amorphous SiO2 with 4.1 OH/nm², reaction O-H* + O-AlMeCl* → (O)2AlCl* + CH4 (later ligand exchange; following O-H* + AlMe2Cl → O-AlMeCl* + CH4; the grafted Al is bonded to one O and one OH of the surface), in-plane supercell area 1.45 nm² / ωB97M-V//r²SCAN+rVV10 with a CCSD(T) cluster correction (remark: r2SCAN+rVV10 missed its lab check on barriers; one patch of a glass that a learned potential made) / activation energy 1.46 eV / energy barrier of the reverse surface reaction, from adsorbed products 1.70 eV